Calculated properties

crystal  symmetry  theory  remark  result  experimental value
LiP  P21/c  DFT (r2SCAN)  -  ∂E_g/∂p -40.9 meV/GPa; calculated volumetric deformation potential of the energy gap 1.74 eV; calculated derivative of the smallest direct gap with respect to ln V 0.94 eV; bulk modulus (K) 42.4 GPa  -
FeCo  P4mm, tetragonal  DFT (r2SCAN)  -  J_s 2.42 T; Fermi-level spin polarization -39 %  FeCo (phase not stated): saturation magnetisation 2.45 T (nominal 50% Co binary alloy)
Y2IrPdSi4  Amm2, orthorhombic  DFT (r2SCAN)  -  per-atom electron population of the occupied Si(3p) states 2.9; occupied Si 3p band center relative to the Fermi level -3.82 eV  -
MgZrNi  Cmcm, orthorhombic  DFT (r2SCAN)  -  real relative permittivity (n² − k²) at 633 nm -7.5; imaginary part of the dielectric constant at a wavelength of 633 nm 21  -
NdZn3  Pnma, orthorhombic  DFT (r2SCAN)  -  unscreened Drude plasma energy 3.28 eV; minimum unscreened plasma energy over polarizations 3.20 eV; lowest plasmon excitation energy 12.77 eV; localized surface plasmon resonance quality factor −ε_1/ε_2 at 633 nm 0.02; solar absorptance α_s (opaque) 41 %; visible light transmittance of a 10 nm film 22 %  -
Rb2Pb2S3  C2/c, monoclinic  r2SCAN with spin–orbit coupling  -  SOC-induced valence-band spin splitting 0.00 meV; linear spin-splitting coefficient for holes 0.00 eV Å; spin-orbit-induced spin splitting in the conduction band 0.00 meV; conduction-band spin-splitting coefficient α 0.00 eV Å  -
VWCr14  Cmmm, orthorhombic  DFT (r2SCAN)  -  net magnetic moment μ 0.01 μB per atom  -
LiThBiS  P4/nmm, tetragonal  DFT (r2SCAN)  -  conduction-band effective mass 0.47 m_e  -
Nb3B2  P4/mbm  DFT (r2SCAN)  metallic, and in good metals electrons carry most of the heat  electronic thermal conductivity from the Wiedemann–Franz law at room temperature 83 W/m·K; ratio of bulk modulus to shear modulus 1.40; longitudinal wave speed c_L 7.81 km/s; transverse sound velocity 4.73 km/s; average speed of sound 5.23 km/s; Debye temperature T_D 667 K; lower limit of lattice thermal conductivity 1.8 W/m·K  -
Ca4Ag2In  P6_3/mmc, hexagonal  DFT (r2SCAN)  -  density of states at the Fermi energy 0.68 per eV per atom  -
Y5Sn3P  P63/mcm  DFT (r2SCAN)  -  ΔH_f -1.12 eV per atom  -
Ti2VC3  Immm, orthorhombic  DFT (r2SCAN)  -  400–700 nm absorption cross section per volume of a sphere in water in the small-particle limit 9.5 μm²/μm³; 700–1350 nm absorption cross section per volume of a sphere in water in the small-particle limit 6.7 μm²/μm³  -